Computed values

Q: What does r2SCAN give for In substituting for Si (next to 4 Ge) in Si4CGe3 (R3m) (25% In)?
A: The lattice parameter a is 3.749 Å, the lattice parameter c is 39.42 Å, the mean distance between the dopant and its 4 nearest neighbours is 2.633 Å and the atomic volume change ΔΩ/Ω0 is 6.821 %.

Q: What does PBEsol give for γ-anhydrous calcium sulfate (P6₂22, no. 180)?
A: The lattice parameter a is 6.977 Å and the lattice parameter c is 6.259 Å.
In the lab, it shows a = 6.97, c = 6.303 Å (γ (soluble anhydrite), hexagonal, may retain under 0.05 H2O).